We ran r²SCAN+rVV10 on Cd3SSeTe (Cm, #8) (ordered Cm structure with 57% unlike-atom pairs) (remark: doubtful: it includes the strain energy of another functional's geometry) and found that its formation energy from the elements is -0.66 eV per atom.